{"formula": "Al2WSiON4", "sg": "P6_3mc", "xc": "HSE06", "calculated direct band gap [eV]": 1.87}
{"formula": "LiCa2N8", "sg": "P4/mmm", "xc": "r2SCAN, from the Fermi surface", "average unscreened plasma frequency [eV]": 3.87}
{"formula": "Ge3O3N2", "sg": "Cmc2_1", "case": "wavelength: 248, thickness: 2000, diameter: 50, bias: 3, gap: HSE06, bands: semilocal", "xc": "HSE06, with r2SCAN's spin-orbit correction", "calculated energy gap of the photodiode's absorbing layer [eV]": 3.55}
{"formula": "AuInAl", "sg": "R-3m", "xc": "r2SCAN, for the best-conducting or the mean polarisation", "remark": "above a zero of ε1 at 2.03 eV that is too damped to count", "first plasmon energy E_p (best-conducting or mean polarisation) [eV]": 11.33}
{"formula": "Pb2HfTiO6", "sg": "R3m", "case": "(10-10) surface", "xc": "r²SCAN", "specific surface energy [J/m²]": 1.05}
{"formula": "Li3PtGe2", "sg": "I41/amd", "xc": "r²SCAN", "magnetic moment per atom [Bohr magnetons per atom]": 0.00}
{"formula": "TiGe7O16", "sg": "P-4", "xc": "HSE06", "mean atomic volume [Å³ per atom]": 17.3}
{"formula": "GaAsHI", "sg": "P3m1", "xc": "an independent-particle absorption spectrum (r2SCAN, shifted to HSE06's gap)", "calculated offset of the absorption edge above E_g [eV]": 0.04, "Δn(589 nm)": 0.244, "refractive index at 589 nm": 2.67}
{"formula": "MgAl2Si4C6", "sg": "P-3m1", "case": "carriers: holes", "xc": "full matrix elements in PBEsol, on HSE06's bands", "hole mobility calculated with full matrix elements [cm²/Vs]": 12}
{"formula": "SbS2", "sg": "Fd-3m", "xc": "r2SCAN+rVV10", "shear elastic modulus [GPa]": 19, "Young's modulus E [GPa]": 48}
{"formula": "SrMnO3", "sg": "Pm-3m", "case": "temperature: 300", "xc": "r²SCAN", "remark": "without scattering by spins", "r2SCAN-BTE phonon thermal conductivity at 300 K, maximised over all directions [W/m-K]": 9.84, "isotopically pure average lattice thermal conductivity at 300 K (r2SCAN, BTE) [W/m-K]": 9.86, "lattice thermal conductivity along the a axis at 300 K from the Boltzmann transport equation with r2SCAN [W/m-K]": 9.84, "lattice thermal conductivity along the b axis at 300 K (BTE, r2SCAN) [W/m-K]": 9.84, "κ_ph ∥ c (300 K, BTE, r2SCAN) [W/m-K]": 9.84}
{"formula": "CaB3O5(OH)", "sg": "Pna21", "xc": "r²SCAN", "heat of formation [eV per atom]": -2.62}